DFT results

* AuCuSn8(010) surface (#21), slab thickness = 11.6 Å: GGA-PBEsol electron work function 4.08 eV